SnTiBa2O6 (P4/mmm, no. 123) (-1% strain applied along the [001] axis) was studied in GGA-PBEsol, where its electron effective mass m* equals 0.39 m_0.
Within GGA-PBEsol, CoK2Se2 (Ibam, no. 72) (alternating spin-up and spin-down (010) planes) is found to have a net magnetization of 0.0 μB per atom.
Sn2PdAu (P-3m1, no. 164) was studied in GGA-PBE, where its average DOS within approximately ±0.2 eV of the Fermi level equals 0.348 states/eV per atom and its average Fermi velocity equals 9.544 10⁵ m/s.
Co8MoNb3 (P-4m2, no. 115) (at 6 GPa) was studied in GGA-PBE, where its average DOS within approximately ±0.4 eV of the Fermi level equals 1.602 states/eV per atom.